First-principles data

With r²SCAN, we obtain for orthorhombic Y2Fe2In (Cmmm) an energy of formation of 0.0 eV per atom.
Calculations on hexagonal CuCNSe (P63mc) with HSE06 yield a density of 3.412 g/cm³, a mean distance to the nearest neighbour of 1.517 Å, a lattice constant a of 4.109 Å, a lattice constant c of 11.22 Å and a mean distance from Se to its nearest neighbour of 1.820 Å.
With PBEsol+DMFT, we obtain for orthorhombic NbVFe (Pmmn) (2 + 2 superlattice) a largest lasting moment of a d shell in the paramagnet of 0.239 μB, a largest instantaneous moment of a d shell of 1.858 μB and a mass enhancement of the quasiparticles of 1.309.
With PBEsol, we obtain for triclinic Pt3PdCoNiSi3Ge3 (P1) (2 + 2 superlattice) a volume of 14 Å³ per atom.
With r²SCAN, we obtain for orthorhombic ordered Sr0.5Ca0.5NiSnGe2 (Aem2) (2 + 2 superlattice) a density of 6.272 g/cm³, a mean distance to the nearest neighbour of 2.592 Å, a lattice constant a of 12.63 Å, a lattice constant b of 6.336 Å, a lattice constant c of 10.23 Å and a mean distance from Sr to its 17 nearest neighbours of 3.427 Å.
With PBEsol+DMFT, we obtain for tetragonal MnPtNi6 (P4/mmm) (2 + 2 superlattice) a largest lasting moment of a d shell in the paramagnet of 3.426 μB and a largest instantaneous moment of a d shell of 3.609 μB.
With HISS, we obtain for tetragonal NbVC2 (P4/mmm) (1 + 1 superlattice) a density of states within about 0.4 eV of the Fermi level of 0.364 states/eV per atom.
With rVV10, we obtain for a sheet of VSe2H (two layers, turned 180°, Se over H) an electron affinity of 4.6 eV.
With r²SCAN, we obtain for orthorhombic W2BC2 (Imm2) a lattice constant a of 2.850 Å, a lattice constant b of 3.276 Å, a lattice constant c of 10.03 Å, a density of 14.27 g/cm³, a mean distance to the nearest neighbour of 1.883 Å and a mean distance from W to its 8 nearest neighbours of 2.313 Å.
Calculations on monoclinic ordered Zr0.5Ti0.5PtSi2 (C2/m) (2 + 2 superlattice) with HSE06 yield an energy of formation of -0.8 eV per atom.
Measurements on InSn (phase not stated) find a band gap of 0 eV (a metal, no gap). With HSE06, we obtain for tetragonal InSn (P4/mmm) (3 + 3 superlattice) a calculated band gap of 0.0 eV.
With SG4, we obtain for monoclinic ordered Cu3Si0.5Ge0.5 (P21/m) (2 + 2 superlattice) (remark: doubtful: differences from other cells or methods may come from unequal k-meshes, smearings or other settings) a density of states within about 0.4 eV of the Fermi level of 0.280 states/eV per atom.